Calculated properties

1. Nd<sub>3</sub>BeCrS<sub>7</sub> (P6<sub>3</sub>), evaluated at temperature T = 600 K: r2SCAN median phonon MFP for thermal transport 25 nm, median group velocity of heat-carrying phonons 2.4 km/s, median phonon lifetime (heat-carrying modes) 7.9 ps
2. Ni<sub>2</sub>FeRhO<sub>6</sub> (R3), evaluated at temperature T = 300 K: r2SCAN+U median phonon MFP for thermal transport 54 nm, median group velocity of heat-carrying phonons 3.6 km/s, median phonon lifetime (heat-carrying modes) 12 ps
3. GaAlSbAs (R3m), evaluated at temperature T = 600 K: r2SCAN+rVV10 median phonon MFP for thermal transport 77 nm, median group velocity of heat-carrying phonons 2.5 km/s, median phonon lifetime (heat-carrying modes) 32 ps
4. BaAgScTe3 (Cmcm), at 300 K: r2SCAN+rVV10 median phonon MFP for thermal transport 18 nm, median group velocity of heat-carrying phonons 1.6 km/s, median phonon lifetime (heat-carrying modes) 11 ps
5. GaCr<sub>3</sub>TiSe<sub>8</sub> (R3m), evaluated at temperature T = 600 K: r2SCAN median phonon MFP for thermal transport 59 nm, median group velocity of heat-carrying phonons 2.4 km/s, median phonon lifetime (heat-carrying modes) 20 ps
6. Sr<sub>3</sub>Al<sub>3</sub>NbSi<sub>2</sub>O<sub>14</sub> (P321), evaluated at temperature T = 600 K: r2SCAN median phonon MFP for thermal transport 4.5 nm, median group velocity of heat-carrying phonons 2.9 km/s, median phonon lifetime (heat-carrying modes) 1.5 ps
7. Cu<sub>2</sub>GaAlSe<sub>4</sub> (I-42m), evaluated at temperature T = 300 K: r2SCAN median phonon MFP for thermal transport 150 nm, median group velocity of heat-carrying phonons 2.4 km/s, median phonon lifetime (heat-carrying modes) 56 ps
8. tricalcium silicate (P6<sub>3</sub>mc), evaluated at temperature T = 600 K: r2SCAN median phonon MFP for thermal transport 5.9 nm, median group velocity of heat-carrying phonons 3.7 km/s, median phonon lifetime (heat-carrying modes) 1.5 ps
9. Mg<sub>2</sub>SeS (I-42d), evaluated at temperature T = 300 K: r2SCAN median phonon MFP for thermal transport 100 nm, median group velocity of heat-carrying phonons 2.8 km/s, median phonon lifetime (heat-carrying modes) 36 ps
10. PtBiSbO6 (No. 163), at 600 K: r2SCAN median phonon MFP for thermal transport 15 nm, median group velocity of heat-carrying phonons 2.2 km/s, median phonon lifetime (heat-carrying modes) 7.5 ps
11. Sm(SeO<sub>3</sub>)Cl (Pnma), evaluated at temperature T = 300 K: r2SCAN median phonon MFP for thermal transport 16 nm, median group velocity of heat-carrying phonons 2.2 km/s, median phonon lifetime (heat-carrying modes) 6.3 ps
12. BaPr<sub>2</sub>MnS<sub>5</sub> (I4/mcm), evaluated at temperature T = 300 K: r2SCAN median phonon MFP for thermal transport 14 nm, median group velocity of heat-carrying phonons 2.3 km/s, median phonon lifetime (heat-carrying modes) 5.9 ps